formula; space group; functional; formation energy from the elements [eV per atom]
Ba3P4; Fdd2; r2SCAN+rVV10; -1.19
SrNi5SnP2; Cmcm, #63; DFT-r2SCAN; -0.60
AlOF; P3m1, #156; r2SCAN+D4; -3.35
USb2O6; Cmc21, #36; r2SCAN+rVV10; -2.25